First-principles data

PET-MAD-S 1.6 (machine-learned potential) predicts that monoclinic Ga1 In3 P4 (Cm) has a ΘD (elastic) of 314.1 K.

DFT (r2SCAN) gives Ga3ScO6 (R3) (on the lattice of Ga3AlO6) a ΘD (elastic) of 662.4 K.

DFT (PBEsol) gives orthorhombic As1 Ga6 P2 Sb3 (Pmm2) a ΘD (elastic) of 306.1 K.

DFT-LDA gives ZrTaC2 (P4/mmm) a ΘD (elastic) of 657.9 K.

vdW-DF-C09 predicts that trigonal Bi2 Ni1 Ru1 (P-3m1) has a ΘD (elastic) of 232.8 K.

DFT (PBEsol) gives hcp magnesium (P63/mmc) a ΘD (elastic) of 392.6 K. In the lab, it shows a Debye temperature of 406 K.

DFT (PBEsol) predicts that CaSrZr2O6 (Cmmm) has a ΘD (elastic) of 601.5 K.

PET-OMat-S (machine-learned potential) predicts that orthorhombic Al1 As1 Ga1 Sb1 (Pmm2) has a ΘD (elastic) of 297.1 K.

DFT (r2SCAN) gives SnSi7 (Pm) a ΘD (elastic) of 523.7 K.

PET-MAD-S 1.6 (machine-learned potential) gives coloradoite (mercury telluride) a ΘD (elastic) of 110.1 K. When it is measured, the Debye temperature is 147 K.

DFT (PBEsol) gives hexagonal Al1 Sn1 Sr1 (P-6m2) a ΘD (elastic) of 277.1 K.

DFT (PBE) gives tetragonal Ca1 O2 Zn1 (P-4m2) a ΘD (elastic) of 357.6 K.

PET-OMat-S (machine-learned potential) gives orthorhombic Ga1 In2 Sb3 (Imm2) a ΘD (elastic) of 193.5 K.

DFT (PBE) predicts that tetragonal I1 Sc1 Se2 Sn1 (I-4m2) has a ΘD (elastic) of 167.9 K.

DFT (PBEsol) gives ZrWC2 (P-6m2) a ΘD (elastic) of 519.4 K.

r²SCAN+D3(BJ) predicts that WZ indium arsenide has a ΘD (elastic) of 246.7 K. As measured, InAs (sphalerite, F-43m) has a Debye temperature of 249 K.

DFT (PBEsol) gives TiHf2O6 (C222) a ΘD (elastic) of 177.3 K.

DFT (PBEsol) predicts that HgMg3S2Se2 (Cmm2) has a ΘD (elastic) of 225.3 K.

DFT (PBE) gives L12 Pt3Fe (Pm-3m) (remark: not the ground state) a ΘD (elastic) of 290.2 K.

DFT (PBEsol) gives rhombohedral Al1 Ga1 S3 (R-3) a ΘD (elastic) of 428.0 K.

DFT (PBEsol) gives Se (P3221) (at 4.5 GPa) a ΘD (elastic) of 291.1 K. When Se (hexagonal, P3221) at ambient pressure is measured, the Debye temperature is 151.7 K (calorimetric, low-temperature limit, below 4 K).

DFT (PBEsol) predicts that Sc2GaAlO6 (P-6m2) has a ΘD (elastic) of 700.1 K.

DFT (PBE) predicts that NbOsO4 (Cmmm) has a ΘD (elastic) of 509.1 K.

PBE+rVV10L gives β-cobalt a ΘD (elastic) of 512.8 K. Experimentally, it has a Debye temperature of 410 K (cubic).

PET-OMat-S (machine-learned potential) predicts that monoclinic As1 B2 In2 P3 (Pm) has a ΘD (elastic) of 301.6 K.

DFT (PBE) gives rock-salt manganese telluride (Fm-3m) (fixed CrTe cell) a ΘD (elastic) of 245.8 K. Measurements on unstrained MnTe (hexagonal, P63/mmc) find a Debye temperature of 160 K.

DFT (r2SCAN) predicts that double hexagonal close-packed lanthanum (initialized in the P63/mmc phase) has a ΘD (elastic) of 148.4 K. As measured, it has a Debye temperature of 135 K (double hcp (α), 298 K).

DFT (PBE) gives monoclinic As2 In4 P1 Sb1 (Pm) (remark: doubtful) a ΘD (elastic) of 229.8 K.

RPBE gives hexagonal Ge1 Si1 (P-6m2) a ΘD (elastic) of 437.2 K.

r²SCAN+rVV10 gives monoclinic Al1 Ga2 N4 Y1 (P2/m) a ΘD (elastic) of 643.0 K.

DFT (PBE) predicts that w-boron nitride (P63mc) has a ΘD (elastic) of 1893 K. In experiments on it, the Debye temperature is 1460 K (w-BN (wurtzite)).

DFT (r2SCAN) predicts that cubic Mn1 Pt1 Sb1 (F-43m) has a ΘD (elastic) of 229.1 K.